Computed values

HSE06 predicts that hexagonal LiO (No. 194) has an effective mass of electrons of 0.83 mₑ.